DFT results

| Formula | Space group | System | Theory | Remark | Result | experiment |
|---|---|---|---|---|---|---|
| MoReS4 | P-6m2 | - | PBE+D3(BJ) | - | mass per unit volume 6.674 g/cm^3; average nearest-neighbor distance ⟨dNN⟩ 2.398 angstrom; cell parameter a 3.143 angstrom; unit cell dimension c 11.93 angstrom; average nearest-neighbor distance at the 3-coordinate S site 2.398 angstrom | - |
| hcp Re | - | - | LDA | - | density of states within about 0.2 eV of the Fermi energy 0.809 states/eV per atom | - |
| MoNbTi2C4 | R3m | - | PBE | - | cell parameter a 3.095 angstrom; unit cell dimension c 30.38 angstrom; mass per unit volume 6.574 g/cm^3; average nearest-neighbor distance ⟨dNN⟩ 2.184 angstrom; shortest center-to-vertex distance in the Nb coordination polyhedron 2.212 angstrom; maximum first-shell Nb–neighbour separation r_max 2.219 angstrom | - |
| NbSSe | - | two-dimensional crystal | PBE | doubtful | electron work function 6.01 eV | - |
| Ag2CuSn | P3m1 | at 2.5 GPa | LDA | - | density of states within about 0.2 eV of the Fermi energy 0.345 states/eV per atom | - |
| Ge2SeS | P4/mmm | - | PBEsol | - | E_f -0.25 eV/atom | - |
| NiPtSi2 | Pmn2_1 | +2% uniaxial strain parallel to [100] | LAK | - | density of states within about 0.2 eV of the Fermi energy 0.249 states/eV per atom | - |
| MoW | Cmmm | under 6 GPa | PBE | - | density of states within about 0.2 eV of the Fermi energy 0.526 states/eV per atom; mean magnitude of the group velocity on the Fermi surface 8.103 10⁵ m/s | - |
| W2PtSi3 | Cm | - | PET-OMAD-S (machine-learned potential) | - | Voigt–Reuss–Hill shear modulus 72.61 GPa; polycrystalline Young's modulus (Hill) 196.7 GPa; Poisson's ratio (Hill) 0.354; polycrystalline longitudinal elastic wave velocity vl 5.018 km/s; vt (polycrystal) 2.384 km/s; elastic-constant Debye temperature TD 331.1 K | - |
| AlTiN2 | P-4m2 | - | BLYP | - | density of states within about 0.2 eV of the Fermi energy 0.609 states/eV per atom; mean magnitude of the group velocity on the Fermi surface 2.818 10⁵ m/s | - |
| Fe3Co | Cmmm | -3% uniaxial strain along [010] | PBE | - | cell parameter a 2.882 angstrom; lattice parameter b 3.908 angstrom; unit cell dimension c 8.064 angstrom; mass per unit volume 8.280 g/cm^3; average nearest-neighbor distance ⟨dNN⟩ 2.428 angstrom; shortest center-to-vertex distance in the Fe coordination polyhedron 2.428 angstrom | - |
| Ni6Fe5Mn | P4/mmm | biaxially strained by -3% in the (001) plane | PBEsol | - | density of states within about 0.4 eV of the Fermi energy 1.000 states/eV per atom; spin polarization near the Fermi level -4.18 %; largest atomic spin magnetic moment 2.413 μ_B; strain energy per atom 20.52 meV atom⁻¹; mean in-plane stress σ∥ (positive = tensile) -9.940 GPa | - |
| β-Si3N4 | - | - | PBE0@PBE | - | calculated energy band gap 6.49 eV | Si3N4 (amorphous): band gap 5.0 eV (stoichiometric) |
| Zn2Hg2CdTe5 | Imm2 | - | PBEsol | - | E_f -0.28 eV/atom | - |
| alpha-GaLiO2 | - | - | PET-OMat-S (machine-learned potential) | without LO-TO splitting | maximum zone-center phonon frequency (no LO-TO splitting) 559 cm^-1 | - |
| PbSi2N4 | P2_1/m | - | PBE | - | conduction-band effective mass 0.43 m₀ | - |
| Zn4SSe3 | P4/mmm | - | r2SCAN | doubtful | density of states within about 0.2 eV of the Fermi energy 0.143 states/eV per atom | - |
| Cu4Cl3Br | P3m1 | - | GFN1-xTB (tight binding) | - | elastic-constant Debye temperature TD 205.4 K | - |
| Sc2YN3 | P-3m1 | - | LDA (VWN) | - | density of states within about 0.2 eV of the Fermi energy 0.030 states/eV per atom | - |
| Al2InBAs4 | P3m1 | - | PET-OMat-S (machine-learned potential) | - | Voigt–Reuss–Hill shear modulus 33.48 GPa; polycrystalline Young's modulus (Hill) 86.13 GPa; elastic stiffness constant C11 104.4 GPa; elastic stiffness constant C12 43.85 GPa; elastic stiffness constant C13 40.00 GPa; elastic stiffness constant C33 156.0 GPa | - |
| Tl2NiBa2O6 | Aea2 | - | r2SCAN | - | net magnetic moment μ 0.00 μ_B/atom | - |
| hcp Co | P63/mmc | started as P-3m1 | RPBE | doubtful | mean magnitude of the group velocity on the Fermi surface 3.406 10⁵ m/s | - |
| PtMo | P4/mmm | - | MACE-MPA-0 (machine-learned potential) | without LO-TO splitting | maximum zone-center phonon frequency (no LO-TO splitting) 168 cm^-1 | - |
| InS | P6_3/mmc | under 1.5 GPa | r²SCAN+rVV10 | doubtful: it includes the strain energy of another functional's geometry | enthalpy with the C2/m phase taken as zero 302.5 meV atom⁻¹ | - |
| NaHZnSiO4 | P2_12_12_1 | - | HSE06@PBE | - | calculated energy band gap 5.42 eV | - |
| Nb2K2O3Se3 | R3m | - | WC | doubtful: it includes the strain energy of another functional's geometry | E_f -1.64 eV/atom | - |
| beta-ThAs2 | - | - | PBEsol | - | density of states within about 0.2 eV of the Fermi energy 0.363 states/eV per atom; Voigt–Reuss–Hill shear modulus 45.48 GPa; polycrystalline Young's modulus (Hill) 118.6 GPa; elastic stiffness constant C11 173.7 GPa; elastic stiffness constant C12 83.97 GPa; elastic stiffness constant C13 67.61 GPa | - |
| Li4Fe3CoS8 | R-3m | - | PBEsol | - | E_f -0.77 eV/atom | - |
| AuLi3H4O4 | Cm | - | PBEsol | - | atomic volume 8.9 Å³ per atom | - |
| SnTiS4 | P3m1 | - | SCAN | doubtful: it includes the strain energy of another functional's geometry | E_f -0.95 eV/atom | - |
| TiSi2O6 | C2 | biaxially strained by -1.5% in the (001) plane | PBE | - | atomic volume 15.0 Å³ per atom | - |
| Sn2GeC | P-4m2 | ε_biax = +2% in the (001) plane, all other strains zero | PET-OMat-S (machine-learned potential) | - | strain energy per atom 8.208 meV atom⁻¹; mean in-plane stress σ∥ (positive = tensile) 2.868 GPa | - |